r2SCAN run on SrNi2Rh3 (P6/mmm, #191) finished: E_f = -0.1 eV atom⁻¹
r2SCAN run on RbPaN2 (R-3m, #166) finished: E_f = -1.4 eV atom⁻¹
r²SCAN+rVV10 run on Cs2Se2O5 (Cm, #8) finished: E_f = -1.4 eV atom⁻¹
r²SCAN+rVV10 run on C16H17NO5S (P-1, #2) finished: E_f = -0.2 eV atom⁻¹
r2SCAN run on KNaMg2P2 (P4mm, #99) finished: E_f = -0.8 eV atom⁻¹
r²SCAN+rVV10 run on Rb3CeU2S6 (C2/m, #12) finished: E_f = -1.9 eV atom⁻¹
r²SCAN+rVV10 run on Hg3In2Se6 (R3, #146) finished: E_f = -0.4 eV atom⁻¹
r2SCAN run on Na3WO3F3 (R3, #146) finished: E_f = -2.7 eV atom⁻¹
r2SCAN run on Na2Sr3PuO6 (C2/m, #12) finished: E_f = -2.8 eV atom⁻¹
r2SCAN run on Ba2MgPd2 (C2/m, #12) finished: E_f = -0.5 eV atom⁻¹
r2SCAN run on Hf6PtAu (Pm-3) finished: E_f = -0.4 eV atom⁻¹
r2SCAN run on MgCo8 (I4/mmm) finished: E_f = 0.1 eV atom⁻¹
r2SCAN run on SrCaSn (P21/m, #11) finished: E_f = -0.8 eV atom⁻¹
r²SCAN+rVV10 run on C32H20N4 (P-1, #2) finished: E_f = 0.1 eV atom⁻¹
r2SCAN run on Ti2AlSn3 (Amm2, #38) finished: E_f = -0.2 eV atom⁻¹
r2SCAN run on K2BaAcF8 (I-4m2, #119) finished: E_f = -3.5 eV atom⁻¹
r2SCAN run on Sc2ZnGa3 (P3m1, #156) finished: E_f = -0.6 eV atom⁻¹
r²SCAN+rVV10 run on CsBaBiCl6 (P-31c) finished: E_f = -2.0 eV atom⁻¹
r2SCAN run on Fe6B2P (Immm, #71) finished: E_f = -0.2 eV atom⁻¹
r²SCAN+rVV10 run on In3Te3I (Pnma, #62) finished: E_f = -0.5 eV atom⁻¹
r²SCAN+rVV10 run on Fr4RuO4 (I4/m, #87) finished: E_f = -1.3 eV atom⁻¹
r2SCAN run on Mg3Pd3Ga (R-3m, #166) finished: E_f = -0.6 eV atom⁻¹
r²SCAN+rVV10 run on C10H15N5O2 (P-1, #2) finished: E_f = -0.2 eV atom⁻¹
r2SCAN run on Ca2Pd2Ag (Immm, #71) finished: E_f = -0.6 eV atom⁻¹